{"formula": "CsBa2Pd2Si15", "sg": "F-43m", "xc": "DFT (r2SCAN)", "formation energy from the elements [eV atom⁻¹]": -0.19}
{"formula": "CsCl-type CsF", "sg": "Pm-3m", "xc": "r2SCAN+rVV10", "formation energy from the elements [eV atom⁻¹]": -2.87, "observed": "CsF (Fm-3m): formation enthalpy = -2.869 eV/atom (298 K)"}
{"formula": "Li2VO2F", "sg": "P-3m1", "xc": "r2SCAN+U", "formation energy from the elements [eV atom⁻¹]": -2.71}
{"formula": "Hf7O16Si", "sg": "F-43m", "xc": "DFT (r2SCAN)", "formation energy from the elements [eV atom⁻¹]": -3.62}